Calculated properties

crystal, case, functional, remark, result
amorphous HfO2 with 6.7 OH/nm², "reaction HfCl4 → HfCl3* + Cl* at a full inhibitor layer of FC6H4NH2 (bound by FC6H4NH2 + OH* → C6H5NF* + H2O; 3.3 per nm²), less one molecule per cell,, simulation cell cross-section 1.19 nm²", r2SCAN+rVV10, one patch of a glass that a learned potential made, net Bader charge of the reacting O atom at the TS -1.38 e; net Bader charge of the reacting Cl atom at the TS -0.69 e
clean TiN(100) surface, "reaction [C2H5S]* + Ru(tmm)(CO)3 → [C2H5S]Ru(tmm)(CO)2* + CO (Ru(tmm)(CO)3 = tricarbonyl(trimethylenemethane)ruthenium) at a full inhibitor layer of diethyl disulfide (bound by Et2S2 → 2 C2H5S*; 2.8 per nm²), surface cell area 1.78 nm², p = 10 Pa", transition-state theory on r2SCAN+rVV10, "not checked against measurements; a higher saddle may lie on the way; from a constrained structure, not a true saddle; its electronic state is in doubt; with estimated vibrations", "Arrhenius activation energy at 250 °C, relative to the adsorbed state 2.42 eV; log10 of the frequency factor for reaction of the adsorbed molecule in s⁻¹ at 250 °C 11.3; log10 of the forward rate constant from the adsorbed state (s⁻¹) at 250 °C -12.0"
bare W(110), "reaction Hf(MeCp)2Me(OMe) → Hf(MeCp)2(OMe)* + Me* (Hf(MeCp)2Me(OMe) = methoxo(methyl)bis(methylcyclopentadienyl)hafnium) at a full inhibitor layer of aniline (bound by aniline → C6H6N* + ½ H2; 2.7 per nm²), 1.48 nm² cell, gas at 10 Pa", transition-state theory on rev-vdW-DF2//r2SCAN+rVV10, "not checked against measurements; a product has no bond to the surface, and might desorb; from a constrained structure, not a true saddle; its electronic state is in doubt; the product can fall back, so it assumes a further step that takes 1 s; with estimated vibrations", "lg(r_net / s⁻¹) per site, competing pathways excluded, T = 150 °C -41.8; lg(r_net / s⁻¹) per site, competing pathways excluded, T = 250 °C -37.1; lg(r_net / s⁻¹) per site, competing pathways excluded, T = 350 °C -33.9"
"methylated amorphous SiO2 (a model of SiOCH), with 2.8 Si-CH3 and 1.4 OH per nm²", "reaction C4H11O3Si* + H2 → Si(nBu)(OH)3 + H* at a full inhibitor layer of butyltrihydroxysilane (bound by Si(nBu)(OH)3 → SiC4H11O3* + H*; 2.8 per nm²), 1.45 nm² cell", rev-vdW-DF2//r2SCAN+rVV10, r2SCAN+rVV10 missed its lab check on layers' densities and losses; one patch of a glass that a learned potential made; the slab may have a lower form, "activation energy from the adsorbed state 2.61 eV; TS energy relative to separated reactants 2.51 eV; reaction energy with the products still adsorbed, referenced to the separated reactants 1.38 eV; reaction energy between isolated reactants and isolated products 2.27 eV; product desorption energy 0.90 eV"
bare Ru(0001), "reaction [C5H14NSi]* + Ru(EtCp)2 → EtCp* + [C5H14NSi]Ru(EtCp)* (Ru(EtCp)2 = bis(ethylcyclopentadienyl)ruthenium) at a full inhibitor layer of (dimethylamino)trimethylsilane (bound by SiMe3(NMe2) → SiC5H14N* + ½ H2; 1.9 per nm²), 1.57 nm² cell, gas at 10 Pa", transition-state theory on rev-vdW-DF2//r2SCAN+rVV10, "not checked against measurements; from a constrained structure, not a true saddle; the final products' energy is unknown; with estimated vibrations", "lg(r_net / s⁻¹) per site, competing pathways excluded, T = 150 °C -53.0; lg(r_net / s⁻¹) per site, competing pathways excluded, T = 250 °C -43.2; lg(r_net / s⁻¹) per site, competing pathways excluded, T = 350 °C -36.5"
pristine Cu(111), "reaction Ru(tmm)(CO)3 → Ru(CO)3* + tmm* (Ru(tmm)(CO)3 = tricarbonyl(trimethylenemethane)ruthenium) at a full inhibitor layer of 2,2,6,6-tetramethyl-3,5-heptanedione (enol) (bound by Hthd → C11H19O2* + ½ H2; 1.3 per nm²), surface cell area 1.48 nm², p = 10 Pa", transition-state theory on optB88-vdW//r2SCAN+rVV10, "not checked against measurements; a higher saddle may lie on the way; from a constrained structure, not a true saddle; the inhibitors move aside, over an unknown barrier; the product can fall back, so it assumes a further step that takes 1 s; the top may be a constrained point on the way into the layer; with estimated vibrations", "lg(r_net / s⁻¹) per site, competing pathways excluded, T = 150 °C -4.2; lg(r_net / s⁻¹) per site, competing pathways excluded, T = 250 °C -5.4"